Computed values

Crystal, Space group, System, Theory, Remark, Result
Cs2Na3Br5, C2/m, on the lattice of Rb2Na3Br5, r2SCAN meta-GGA, -, average distance from each atom to its closest neighbor 2.978 Å; average distance from the Cs site to its 7 nearest neighbors 3.548 Å
ordered PbCd3Se3.5S0.5, "Cm, #8", lattice parameters set to Pb2Sn6Se7S values, HSE06 hybrid DFT, -, average distance from each atom to its closest neighbor 2.658 Å; Cd-site bond distance averaged over the first neighbor shell 2.834 Å
In3GaTe2S2, F222, at 3 GPa, r2SCAN meta-GGA, -, average distance from each atom to its closest neighbor 2.771 Å
TiGa2, Cmmm, on the lattice of TiAl2, DFT (PBEsol), -, average distance from each atom to its closest neighbor 2.666 Å; average distance from the Ga site to its 12 nearest neighbors 2.805 Å
Rh3Pt4, Immm, "+2.4% uniaxial strain along [001], other dimensions held", r2SCAN meta-GGA, -, average distance from each atom to its closest neighbor 2.749 Å; shortest Rh nearest-neighbour distance 2.749 Å; longest Rh bond length in the first coordination shell 2.873 Å
HfSc2Mg2, "I4/mmm, #139", lattice parameters set to Mg2Sc2Ti values, r2SCAN meta-GGA, -, average distance from each atom to its closest neighbor 3.081 Å; average distance from the Hf site to its 12 nearest neighbors 3.147 Å
Co2Mn, "Fd-3m, #227", lattice parameters set to TiCo2 values, r2SCAN meta-GGA, -, average distance from each atom to its closest neighbor 2.460 Å; average distance from the Mn site to its 16 nearest neighbors 2.758 Å
CuZnCa2Ba2, "Pm, #6", lattice parameters set to Ba2Ca2ZnCd values, DFT (PBEsol), -, average distance from each atom to its closest neighbor 3.025 Å; average distance from the Cu site to its 2 nearest neighbors 2.556 Å
Zn2SiO4-V, "Imma, #74", "under biaxial strain of -3.6% in the (100) plane, other dimensions fixed", r2SCAN meta-GGA, -, average distance from each atom to its closest neighbor 1.761 Å; shortest Si nearest-neighbour distance 1.614 Å; longest Si bond length in the first coordination shell 1.669 Å
PbMg6Ba2Si2, "Cm, #8", lattice parameters set to Ba2Mg6Si2Ge values, r2SCAN meta-GGA, -, average distance from each atom to its closest neighbor 2.853 Å; average distance from the Pb site to its 5 nearest neighbors 2.911 Å
CuRuW, "I4mm, #107", "under biaxial strain of +2% in the (110) plane, other dimensions fixed", r2SCAN meta-GGA, -, average distance from each atom to its closest neighbor 2.624 Å; shortest W nearest-neighbour distance 2.610 Å; longest W bond length in the first coordination shell 3.168 Å
Nb3MoRu2, P4/mmm, "+2% biaxial strain in the (001) plane, other dimensions held", r2SCAN meta-GGA, -, average distance from each atom to its closest neighbor 2.765 Å; shortest Mo nearest-neighbour distance 2.774 Å; longest Mo bond length in the first coordination shell 2.774 Å
H4SnNCl3, R3, on the lattice of H4SnNBr3, HSE06 hybrid DFT, -, average distance from each atom to its closest neighbor 1.611 Å; Cl-site bond distance averaged over the first neighbor shell 2.271 Å
Zr3N, P6322, on the lattice of Ti3N, r2SCAN meta-GGA, -, average distance from each atom to its closest neighbor 2.100 Å; average distance from the Zr site to its 2 nearest neighbors 2.100 Å
TaGe2, "Pnma, #62", lattice parameters set to MoGe2 values, r2SCAN meta-GGA, -, average distance from each atom to its closest neighbor 2.568 Å; average distance from the Ta site to its 9 nearest neighbors 2.677 Å
ordered K0.25Cs0.75I, "Cmmm, #65", lattice parameters set to KTl3I4 values, DFT (PBEsol), -, average distance from each atom to its closest neighbor 3.386 Å; average distance from the Cs site to its 6 nearest neighbors 3.512 Å
AlSc3Cd2O8, "R-3m, #166", lattice parameters set to Zn2Sc3AlO8 values, r2SCAN meta-GGA, -, average distance from each atom to its closest neighbor 1.980 Å; average distance from the Cd site to its 4 nearest neighbors 2.105 Å
Ni4Al3, "I4/mmm, #139", lattice parameters set to Ti3Ni4 values, r2SCAN meta-GGA, -, average distance from each atom to its closest neighbor 2.480 Å; Al-site bond distance averaged over the first neighbor shell 2.727 Å
PtHfGe, "Pnma, #62", lattice parameters set to WPtGe values, r2SCAN meta-GGA, -, average distance from each atom to its closest neighbor 2.502 Å; average distance from the Hf site to its 13 nearest neighbors 2.884 Å
Rh2UGe2, "I4/mmm, #139", "+2.4% [100] uniaxial strain, lateral dimensions fixed", DFT (PBEsol), -, average distance from each atom to its closest neighbor 2.585 Å; shortest Rh nearest-neighbour distance 2.446 Å; longest Rh bond length in the first coordination shell 2.461 Å
Zr3Sr4O10, "I4/mmm, #139", "+2% [110] uniaxial strain, lateral dimensions fixed", r2SCAN meta-GGA, -, average distance from each atom to its closest neighbor 2.221 Å; shortest Zr nearest-neighbour distance 2.072 Å; longest Zr bond length in the first coordination shell 2.105 Å
GaPdNiY2, "Imm2, #44", lattice parameters set to Y2NiPdSi values, r2SCAN meta-GGA, -, average distance from each atom to its closest neighbor 2.642 Å; average distance from the Ga site to its 4 nearest neighbors 2.505 Å
TiHfAsB, "P6_3mc, #186", lattice parameters set to HfTiAsP values, r2SCAN meta-GGA, -, average distance from each atom to its closest neighbor 2.514 Å; average distance from the B site to its 6 nearest neighbors 2.460 Å
In2Te3, "Fdd2, #43", lattice parameters set to Sb2Te3 values, DFT (PBEsol), -, average distance from each atom to its closest neighbor 2.952 Å; average distance from the In site to its 6 nearest neighbors 3.059 Å
Mo4Cu3, Fmmm, on the lattice of Mo4Ag3, r2SCAN meta-GGA, -, average distance from each atom to its closest neighbor 2.660 Å; average distance from the Cu site to its 14 nearest neighbors 2.944 Å
AlNb2C MAX phase, "P6_3/mmc, #194", "+3.6% [11-20] uniaxial strain, lateral dimensions fixed", r2SCAN meta-GGA, -, average distance from each atom to its closest neighbor 2.360 Å; shortest C nearest-neighbour distance 2.182 Å; longest C bond length in the first coordination shell 2.213 Å
ordered InAs0.25Sb0.75, "R3m, #160", lattice parameters set to In4PSb3 values, r2SCAN meta-GGA, -, average distance from each atom to its closest neighbor 2.743 Å; average distance from the As site to its 4 nearest neighbors 2.698 Å
BiSn3InCu3, "Pmm2, #25", lattice parameters set to Au3InSn3Bi values, DFT (PBEsol), "doubtful: a control may not isolate what it is meant to, or may not be quite as described", average distance from each atom to its closest neighbor 2.679 Å; average distance from the Cu site to its 6 nearest neighbors 2.805 Å
1T-NbS2, -, "-1.5% [0001] uniaxial strain, lateral dimensions fixed", r2SCAN+D3(BJ), -, average distance from each atom to its closest neighbor 2.469 Å; shortest Nb nearest-neighbour distance 2.469 Å; longest Nb bond length in the first coordination shell 2.469 Å
V3B4, "Immm, #71", "+3% [001] uniaxial strain, lateral dimensions fixed", r2SCAN meta-GGA, -, average distance from each atom to its closest neighbor 1.976 Å; shortest B nearest-neighbour distance 1.768 Å; longest B bond length in the first coordination shell 1.770 Å
ordered Ba0.5Ca0.5Zr0.5Ti0.5O3, "P4mm, #99", lattice parameters set to BaPbZrTiO6 values, r2SCAN meta-GGA, -, average distance from each atom to its closest neighbor 2.102 Å; average distance from the Ca site to its 8 nearest neighbors 2.686 Å
ordered In0.8Ga0.2P, "I-4, #82", lattice parameters set to In4GaAs5 values, r2SCAN meta-GGA, -, average distance from each atom to its closest neighbor 2.549 Å; average distance from the P site to its 4 nearest neighbors 2.608 Å